DFT results

1. β-Ga2O3 (C2/m), Te on O's site, on the O site with 3 Ga neighbours at a mean 1.91 Å, net spin 1 μB at charge +5 and 0 μB at charge +4: HSE06 (remark: it has rearranged away from the named sites; one charge is never the lowest (negative U); the same atoms are lower as another defect; an unsure charge correction; such values missed their lab check) emission width at 0 K (electron capture at charge +5) 0.50 eV
2. a-Al₂O₃ with an OH site density of 7.2 sites/nm², reaction C6H5FN* + H* → FC6H4NH2 at a full inhibitor layer of FC6H4NH2 (bound by FC6H4NH2 + OH* → C6H5NF* + H2O; 3.6 per nm²), 1.11 nm² cell: rev-vdW-DF2//r2SCAN+rVV10 (remark: r2SCAN+rVV10 missed its lab check on layers' densities and losses; one patch of a glass that a learned potential made; the slab has a lower form) activation barrier 0.78 eV, reaction energy (to the adsorbed products) 0.23 eV, reaction energy (to the separated products) 1.27 eV, desorption energy of the gaseous product 1.03 eV